Sn₅GeC₆ (space group P31m, #157) by GGA-PBEsol (remark: doubtful) => static k value 13
Bi₂OS₂ (space group P4/nmm, #129), nanosheet, 1L by r²SCAN+D3(BJ) => cleavage energy E_cl 0.6 J/m2
iron gallium selenide FeGa₂Se₄ (space group P4̄2m, #111), neutral V_Ga center, 28-atom simulation cell, with respect to the elemental phases by PET-OMat-S (machine-learned potential) => ΔE_f 2.1 eV
intermetallic PtCuSn₂ (space group Pnnm, #58), (010) facet, 10.5 Å slab by GGA-PBEsol => γ_surf 1.1 J/m2
Pb₃Ge₈Si₃ (space group Cm, #8) by GGA-PBE => electronic DOS in a window of about ±0.4 eV centered on the Fermi energy 0.137 states/eV per atom
HfTa2C3 (space group Immm), Si substituting for C (site 1 of 2), under -1.5% of biaxial strain in the (001) plane ({110} on the underlying cubic axes), 1 in 15 by LDA => lattice parameter a 3.104 angstrom, cell length b 4.395 angstrom, c lattice constant 9.713 angstrom, average nearest-neighbor distance at the 6-coordinate dopant site 2.379 angstrom, ΔV/V (per-atom volumes) 1.708 %
aluminum gallium arsenide Al₂GaAs₃ (space group I4̄m2, #119), (100) facet, 10.0 Å slab by TPSS => EA 4.5 eV
yttrium aluminum nitride YAl₅N₆ (space group C2/m, #12) by GGA-PBE => average volume per atom 10 Å3/atom
WSeTe (space group P6₃mc, #186), biaxially strained by -1.5% in the (0001) plane by HSE => calculated largest eigenvalue gap in the neighborhood of the Fermi level 1.152 eV, calculated energy gap between occupied and unoccupied states 1.152 eV
tantalum niobium nitride TaNb₅N₆ (space group P6̄2m, #189) by r²SCAN => electronic DOS in a window of about ±0.4 eV centered on the Fermi energy 0.174 states/eV per atom
Cd3SSeTe (space group Imm2), (010) surface, 8.8 Å film by GGA-PBE => mean distance to the closest neighbouring atom 2.611 angstrom, film thickness (nucleus to nucleus) 7.199 angstrom, separation of the closest pair of atoms 2.502 angstrom
Hf₃Zr₂S₉Se (space group Cm, #8), nanosheet, 1L by rVV10 => ionization energy 6.3 eV
ferroselite (FeSe₂), (100) facet, 16.5 Å slab by r²SCAN => mean distance to the closest neighbouring atom 2.330 angstrom, film thickness (nucleus to nucleus) 16.32 angstrom, separation of the closest pair of atoms 2.244 angstrom
Ta3NbCr8 (space group P3m1) by GGA-PBEsol => electronic DOS in a window of about ±0.4 eV centered on the Fermi energy 0.978 states/eV per atom, enthalpy of mixing ΔH_mix from the P63/mmc end members TaCr₂ and NbCr₂ -0.050 meV/atom
CaZn2Sb2 (space group P-3m1), (10-11) surface, 6.9 Å film by GGA-PBE => ionization energy 4.3 eV
cubic InN, (110) facet, 3.6 Å slab by RPBE => ionization energy 5.3 eV
GeSiO4 (space group Cmmm), (010) surface, 12.3 Å film by rigid-ion Morse (force field) => γ_surf 1.9 J/m2
Ga2Al2P3Sb (space group R3m), Te substituting for Sb, 1 in 4 by GGA-PBE (remark: doubtful: it includes the strain energy of another functional's geometry) => energy of substitution 0.0 eV
W2Se3S (space group Cm), sheet, 2 layers by PBE+D3(BJ) => calculated smallest valence-to-conduction band gap at the same k-point 1.296 eV
Sn₂GeN₄ (space group P2₁/m, #11) by mBJ => electron band mass 0.21 mₑ
In₂PSb (space group P3m1, #156), (112̄0) facet, 6.7 Å slab by r²SCAN => mean distance to the closest neighbouring atom 2.608 angstrom, film thickness (nucleus to nucleus) 5.196 angstrom, separation of the closest pair of atoms 2.506 angstrom
ruthenium nickel germanide RuNiGe₂ (space group P2₁, #4), (100) facet, 9.5 Å slab by MACE-MPA-0 (machine-learned potential) => γ_surf 1.2 J/m2
intermetallic CoPtNi (space group P3m1, #156), neutral Co_Ni center, 27-atom simulation cell, with respect to the elemental phases by GGA-PBE => ΔE_f 0.0 eV
Ge₃C (space group P4̄m2, #115), (100) facet, 16.3 Å slab by GGA-PBEsol => electronic DOS in a window of about ±0.2 eV centered on the Fermi energy 0.127 states/eV per atom
AlB₃N₄, nanosheet by LDA => EA 1.4 eV
Ga₃Al₃PSb₅ (space group P3m1, #156), neutral V_Al center (site 2 of 3), 36-atom simulation cell, with respect to the elemental phases by PET-OMat-S (machine-learned potential) => ΔE_f 1.9 eV
intermetallic RhCo₂Ni (space group Pmm2, #25), Ru_Co center (next to 6 Co, 2 Ni and 4 Rh), doped with 25% ruthenium by GGA-PBE => electronic DOS in a window of about ±0.4 eV centered on the Fermi energy 1.329 states/eV per atom, spin polarization around the Fermi energy -17.09 %, total spin magnetic moment of the cell 8.041 Bohr magnetons, maximum atom-resolved spin moment 1.806 Bohr magnetons
barium zirconium ruthenium oxide Ba₃ZrRu₂O₉ (space group P6₃/mmc, #194), neutral V_Ru center, 30-atom supercell by GGA-PBEsol => electronic DOS in a window of about ±0.4 eV centered on the Fermi energy 0.533 states/eV per atom
indium gallium nitride InGaN₂ (space group P3m1, #156), (112̄0) facet, 6.7 Å slab by HSE06@PBE => EA 4.4 eV
wurtzite BeO (space group P63mc), neutral F interstitial, 36-atom cell by GGA-PBEsol => calculated largest eigenvalue gap in the neighborhood of the Fermi level 5.074 eV, calculated energy gap between occupied and unoccupied states 1.149 eV; vs lab value: undoped BeO (P63mc): band gap 10.6 eV
Ca₃BN₃ (space group P4/mmm, #123), Si_N center (next to 1 B), substitution level 1/12 by LAK (remark: doubtful) => total spin magnetic moment of the cell 0.194 Bohr magnetons, maximum atom-resolved spin moment 0.031 Bohr magnetons
gallium aluminum nitride GaAl₅N₆ (space group P3m1, #156), Mg_Ga center, substitution level 1/4 by GGA-PBEsol => lattice parameter a 3.125 angstrom, c lattice constant 15.14 angstrom, average nearest-neighbor distance at the 4-coordinate dopant site 2.023 angstrom, ΔV/V (per-atom volumes) 0.504 %